Formula & Symmetry & Method & D$_{calc}$ [g cm⁻³] & ⟨d$_{NN}$⟩ [Å] & Average distance d$_{avg}$ from Te to the 6 nearest atoms [Å] & Average distance d$_{avg}$ from P to the 6 nearest atoms [Å] \\
\hline
In$_{2}$PTe & P4/mmm, no. 123 & r2SCAN & 6.319 & 2.901 & 2.944 & 2.944 \\